Compound, Space group, System, Theory, Result, lab value
YLuCu2Te4, P2/m, -, DFT-r2SCAN, mass per unit volume 6.730 g/cm³; mean nearest-neighbor separation 2.708 Å; lattice constant a 6.910 Å; unit-cell edge length b 4.308 Å; length of lattice vector c 7.478 Å; lattice parameter β (conventional cell) 92.41 °, -
Sr2Pd, I4/mmm, -, DFT-r2SCAN, mass per unit volume 4.489 g/cm³; mean nearest-neighbor separation 3.227 Å; lattice constant a 3.808 Å; length of lattice vector c 14.37 Å; Pd-site bond length averaged over the 8 nearest neighbours 3.227 Å, -
C2TaV2, Immm, -, DFT-r2SCAN, mass per unit volume 8.968 g/cm³; mean nearest-neighbor separation 2.047 Å; lattice constant a 3.012 Å; unit-cell edge length b 4.020 Å; length of lattice vector c 9.385 Å; Ta-site bond length averaged over the 4 nearest neighbours 2.177 Å, -
CoSc2, I4/mcm, -, DFT-r2SCAN, mass per unit volume 4.463 g/cm³; mean nearest-neighbor separation 2.701 Å; lattice constant a 6.277 Å; length of lattice vector c 5.623 Å; Sc-site bond length averaged over the 15 nearest neighbours 3.173 Å, "a = 6.375, c = 5.616 Å (CuAl2 type)"
Sr2CuAl, R3m, -, DFT-r2SCAN, mass per unit volume 3.191 g/cm³; mean nearest-neighbor separation 2.925 Å; lattice constant a 4.413 Å; length of lattice vector c 24.60 Å; Cu-site bond length averaged over the 3 nearest neighbours 2.548 Å, -
CrFeTa2, Fm-3m, (001) plane strained biaxially by +3%, DFT-r2SCAN, mass per unit volume 13.11 g/cm³; mean nearest-neighbor separation 2.685 Å; shortest Ta–neighbor distance in the first coordination shell 2.685 Å; longest Ta bond length in the first coordination shell 2.685 Å; out-of-plane strain ε_⊥ for the (001) orientation -1.473 %, -
Ba2LaO3F, P4/nmm, -, DFT-r2SCAN, mass per unit volume 5.504 g/cm³; mean nearest-neighbor separation 2.410 Å; lattice constant a 4.559 Å; length of lattice vector c 13.96 Å; La-site bond length averaged over the 5 nearest neighbours 2.330 Å, -
Na3Ag2AuF6, C2/m, -, DFT-PBEsol, mass per unit volume 5.506 g/cm³; mean nearest-neighbor separation 2.081 Å; lattice constant a 5.633 Å; unit-cell edge length b 9.748 Å; length of lattice vector c 6.806 Å; lattice parameter β (conventional cell) 105.9 °, -
Se7Si5, C2/m, -, DFT-PBEsol, mass per unit volume 4.677 g/cm³; mean nearest-neighbor separation 2.480 Å; lattice constant a 12.16 Å; unit-cell edge length b 3.609 Å; length of lattice vector c 11.53 Å; lattice parameter β (conventional cell) 103.4 °, -
Nb5Zn, P-62m, -, DFT-PBEsol, mass per unit volume 8.480 g/cm³; mean nearest-neighbor separation 2.873 Å; lattice constant a 4.990 Å; length of lattice vector c 4.811 Å; Nb-site bond length averaged over the 12 nearest neighbours 2.903 Å, -
CGeZr2, R-3m, -, DFT-r2SCAN, mass per unit volume 6.704 g/cm³; mean nearest-neighbor separation 2.457 Å; lattice constant a 3.367 Å; length of lattice vector c 20.22 Å; Ge-site bond length averaged over the 12 nearest neighbours 3.114 Å, -
In2TiY2, Immm, -, DFT-r2SCAN, mass per unit volume 5.761 g/cm³; lattice constant a 4.383 Å, -